DFT results

hexagonal Co3 Ti4 [P6₃/m, No. 176], (0001) face, 10.5 Å film; MEAM (force field); surface energy: 2.3 J/m²
monoclinic Br2 Cl1 In1 Sr1 [P2₁/m, No. 11], (010) face, 11.8 Å film; r²SCAN; surface energy: 0.2 J/m²
MgAuIn [P-62m], neutral Au vacancy (next to 3 In and 6 Mg), 27-atom cell; r2SCAN+rVV10; density of states within about 0.4 eV of the Fermi level: 0.307 states/eV per atom
hexagonal WN [P-6m2, No. 187], Rh substitutional on W, 1 in 18; HSE06; density of states within about 0.4 eV of the Fermi level: 0.342 states/eV per atom
Sr2PtSn6 [P-3m1]; r²SCAN; lattice constant a: 6.808 Å; lattice constant c: 6.050 Å; density: 7.403 g/cm³; mean distance to the nearest neighbour: 2.913 Å; shortest distance between two atoms: 2.758 Å
Zn6Se5Te [P31m]; r²SCAN; hole mass (harmonic mean over directions): 0.324 m_e
cubic K2 O6 Ta1 Zr1 [Fm-3m, No. 225]; HSE06; density of states within about 0.4 eV of the Fermi level: 0.398 states/eV per atom
Hf3ZrN3 [R3m]; SevenNet-0 (machine-learned potential); lowest optical phonon at the zone centre (negative if imaginary): 53.56 cm⁻¹